At the rev-vdW-DF2 level, Se replacing S (next to 1 Mo and 2 Re) in orthorhombic ReMo₂NbS₈ (Pmm2) (1 in 16) (remark: doubtful: it includes the strain energy of another functional's geometry) shows a ΔE_sub of 0.52 eV. According to DFT (r2SCAN), rhombohedral RbBrCl₂ (R3̄m) has an a-axis length of 6.044 Å and a lattice parameter c of 11.65 Å. At the TM level, the (10-10) surface of FrKI2 (R-3m) (9.0 Å film) shows an electron affinity of 2.46 eV. According to PET-OMAD-S (machine-learned potential), As replacing Si (site 4 of 4) in tetragonal W₃NbSi₈ (P4/mmm) (1 in 32) has a ΔE_sub of 0.35 eV. According to DFT (r2SCAN), a neutral Mg vacancy in orthorhombic PdMg₂Sr (Cmcm) (32-atom cell, from the pure elements) has an energy of formation of 1.20 eV. At the r2SCAN+SOC level, neutral antisite Ca on the Pt sublattice (site 1 of 2) in hexagonal Pt₂Ca (P6₃/mmc) (36-atom cell) shows an average DOS within approximately ±0.4 eV of the Fermi level of 0.504 states/eV per atom. According to PBEsol+DMFT, Zn substituting for Pt (site 2 of 3) in CoPt5Ni4 (P4/mmm) (20% Zn) has a max. long-lived d moment (PM state) of 1.264 μB and a largest equal-time local magnetic moment of any d shell of 1.786 μB. At the hybrid DFT (HSE06) level, Zn replacing Ni in cubic BiNiAu (F4̄3m) (1 in 8) (remark: doubtful: it includes the strain energy of another functional's geometry) shows a ΔE_sub of -0.03 eV.